Task: estimate the MACE-MPA-0 (machine-learned potential) result for a neutral platinum-on-aluminum antisite (site 1 of 3) in Sr$_{2}$Pt$_{3}$PdAl$_{4}$ intermetallic (No. 115) (pure-element reservoirs, 30-atom supercell).
Answer: defect formation enthalpy ΔH$_{f}$ 0.8 eV

Q: What does DFT (r2SCAN) give for a neutral scandium vacancy (site 3 of 3) in scandium bismuth selenide Sc$_{5}$BiSe$_{4}$ (No. 71) (pure-element reservoirs, 30-atom supercell)?
A: The defect formation enthalpy ΔH$_{f}$ is 0.4 eV.

Task: estimate the PET-OMat-S (machine-learned potential) result for a neutral tin vacancy in cesium rubidium tin oxide CsRbSn$_{2}$O$_{3}$ (No. 166) (pure-element reservoirs, 28-atom supercell).
Answer: defect formation enthalpy ΔH$_{f}$ 3.5 eV

Q: What does hybrid DFT (HSE06) give for a neutral In vacancy in orthorhombic InGaAl2N4 (Amm2, #38) (32-atom supercell, referenced to the pure elements) (remark: doubtful: it includes the strain energy of another functional's geometry)?
A: The defect formation enthalpy ΔH$_{f}$ is 5.9 eV.

Q: What does r2SCAN+rVV10 give for a neutral interstitial helium atom in Cd$_{3}$AsI$_{3}$ (No. 6) (pure-element reservoirs, 28-atom supercell) (remark: doubtful: it includes the strain energy of another functional's geometry)?
A: The defect formation enthalpy ΔH$_{f}$ is 0.1 eV.

Task: estimate the hybrid DFT (HSE06) result for a neutral phosphorus vacancy (site 3 of 4) in In$_{7}$P$_{4}$Sb$_{3}$ (No. 1) (pure-element reservoirs, 28-atom supercell) (remark: doubtful: it includes the strain energy of another functional's geometry).
Answer: defect formation enthalpy ΔH$_{f}$ 2.6 eV

Q: What does r2SCAN+D3(BJ) give for a neutral zirconium vacancy (next to 2 O) in Zr$_{6}$CO (No. 155) (pure-element reservoirs, 32-atom supercell)?
A: The defect formation enthalpy ΔH$_{f}$ is 3.1 eV.

Q: What does PET-OMat-S (machine-learned potential) give for a neutral scandium vacancy (site 1 of 2) in Sc$_{3}$HfPt$_{12}$ intermetallic (No. 123) (pure-element reservoirs, 32-atom supercell)?
A: The defect formation enthalpy ΔH$_{f}$ is 5.1 eV.

Task: estimate the hybrid DFT (HSE06) result for a neutral tungsten-on-tantalum antisite (site 2 of 2) in tantalum tungsten molybdenum nitride Ta$_{2}$W$_{3}$MoN$_{6}$ (No. 8) (pure-element reservoirs, 36-atom supercell) (remark: doubtful: it includes the strain energy of another functional's geometry).
Answer: defect formation enthalpy ΔH$_{f}$ 2.4 eV

Q: What does BEEF-vdW give for a neutral strontium vacancy (8-fold site) in Sr$_{4}$Mg$_{3}$Al intermetallic (No. 123) (pure-element reservoirs, 32-atom supercell) (remark: doubtful: it includes the strain energy of another functional's geometry)?
A: The defect formation enthalpy ΔH$_{f}$ is 1.3 eV.

Q: What does DFT (r2SCAN) give for a neutral Li interstitial in Zr3GeO8 (I-42m) (24-atom cell, from the pure elements)?
A: The defect formation enthalpy ΔH$_{f}$ is 1.7 eV.

Q: What does hybrid DFT (HSE06) give for neutral interstitial nitrogen in Ba$_{2}$ZnNAs (No. 11) (pure-element reservoirs, 30-atom supercell) (remark: doubtful: it includes the strain energy of another functional's geometry)?
A: The defect formation enthalpy ΔH$_{f}$ is 0.8 eV.

Q: What does DFT (PBEsol) give for a neutral selenium vacancy (next to 2 Cd and 2 Zn) in magnesium cadmium zinc selenide Mg$_{2}$CdZn$_{2}$Se$_{5}$ (No. 119) (pure-element reservoirs, 30-atom supercell)?
A: The defect formation enthalpy ΔH$_{f}$ is 2.7 eV.

Task: estimate the PET-OMAD-S (machine-learned potential) result for a neutral strontium vacancy in SrRu$_{2}$GeAs (No. 107) (pure-element reservoirs, 25-atom supercell).
Answer: defect formation enthalpy ΔH$_{f}$ 3.5 eV

Task: estimate the DFT (LDA) result for a neutral Mg vacancy in MgScTiS4 (Imma) (28-atom cell, from the pure elements) (remark: doubtful: it includes the strain energy of another functional's geometry).
Answer: defect formation enthalpy ΔH$_{f}$ 1.9 eV

Q: What does r2SCAN+D3(BJ)-ATM give for a neutral silicon vacancy (site 1 of 4) in H-type La$_{2}$Si$_{2}$O$_{7}$ (pure-element reservoirs, 44-atom supercell)?
A: The defect formation enthalpy ΔH$_{f}$ is 12.1 eV.

Q: What does DFT (PBEsol) give for a neutral indium-on-magnesium antisite in Mg$_{3}$Rh$_{2}$NiIn$_{3}$ intermetallic (No. 189) (pure-element reservoirs, 27-atom supercell)?
A: The defect formation enthalpy ΔH$_{f}$ is 0.2 eV.

Q: What does r2SCAN+D4 give for a neutral interstitial fluorine atom in In$_{5}$GaP$_{3}$As$_{3}$ (No. 8) (pure-element reservoirs, 36-atom supercell)?
A: The defect formation enthalpy ΔH$_{f}$ is -2.3 eV.

Task: estimate the r2SCAN+SOC result for a neutral Zn vacancy in Y2CuZnAs2O2 (P-4m2) (32-atom cell, from the pure elements) (remark: doubtful: it includes the strain energy of another functional's geometry).
Answer: defect formation enthalpy ΔH$_{f}$ 1.9 eV

Q: What does DFT (r2SCAN) give for a neutral gold vacancy (site 4 of 4) in barium gold arsenide Ba$_{2}$Au$_{5}$As$_{3}$ (No. 115) (pure-element reservoirs, 30-atom supercell)?
A: The defect formation enthalpy ΔH$_{f}$ is 0.5 eV.

Q: What does PET-OMAD-S (machine-learned potential) give for a neutral tin-on-germanium antisite (site 4 of 4) in SnSi$_{3}$Ge$_{4}$ (No. 42) (pure-element reservoirs, 32-atom supercell)?
A: The defect formation enthalpy ΔH$_{f}$ is 0.4 eV.

Task: estimate the MACE-MPA-0 (machine-learned potential) result for a neutral titanium-on-silicon antisite in titanium cobalt silicide TiCoSi (No. 129) (pure-element reservoirs, 24-atom supercell).
Answer: defect formation enthalpy ΔH$_{f}$ 2.8 eV

Task: estimate the hybrid DFT (HSE06) result for a neutral arsenic-on-phosphorus antisite in La$_{8}$As$_{3}$P$_{3}$N (No. 166) (pure-element reservoirs, 30-atom supercell) (remark: doubtful: it includes the strain energy of another functional's geometry).
Answer: defect formation enthalpy ΔH$_{f}$ 0.0 eV

Q: What does DFT (r2SCAN) give for a neutral gallium-on-arsenic antisite (site 4 of 4) in Ga$_{7}$P$_{2}$As$_{4}$Sb (No. 8) (pure-element reservoirs, 42-atom supercell)?
A: The defect formation enthalpy ΔH$_{f}$ is 2.2 eV.